Simulation summary

| formula | space group | theory | D(E) averaged from about 0.2 eV below to about 0.2 eV above E_F [states/eV per atom] |
|---|---|---|---|
| ordered PtGe₀.₅Si₀.₅ | Pmn2₁ | PBEsol | 0.240 |